Calculated properties

compound; system; method; lattice constant a [Å]; lattice constant b [Å]; height between the outermost atoms [Å]
CdFHO; (010) slab, around 11 Å in thickness, indices relative to the ordered structure's axes; PBEsol; 3.451; 4.788; 9.603